When monoclinic HfZrNb2O8 [Pm] is calculated with MACE-MPA-0 (machine-learned potential), the shear modulus (Hill average) is 56.30 GPa and the Young's modulus (Hill average) is 150.1 GPa.
We ran CHGNet 0.3.0 (machine-learned potential) on cubic titanium dioxide [Fd-3m] and found that its shear modulus (Hill average) is 47.05 GPa, its Young's modulus (Hill average) is 122.7 GPa, its elastic constant C11 is 140.1 GPa, its elastic constant C12 is 86.12 GPa, its elastic constant C44 is 68.28 GPa and its Poisson's ratio (Hill average) is 0.304. Experiment gives TiO2 (phase not stated) a shear modulus of 111 GPa. Experiment gives TiO2 (rutile, P42/mnm) a Poisson's ratio of 0.29 (isotropic polycrystalline average). Experiment gives TiO2 (tetragonal) a Young's modulus of 283 GPa.
We ran PET-OMat-S (machine-learned potential) on orthorhombic CoNi2RhAl4 [Imma] and found that its shear modulus (Hill average) is 55.77 GPa, its Young's modulus (Hill average) is 150.4 GPa, its highest zone-centre vibration of the computed cell is 398.9 cm⁻¹ and its energy relative to the Pmmm order is 10.35 meV/atom.
We ran MACE-MPA-0 (machine-learned potential) on orthorhombic Pt3Pd5 [Cmm2] and found that its shear modulus (Hill average) is 56.36 GPa and its Young's modulus (Hill average) is 153.7 GPa.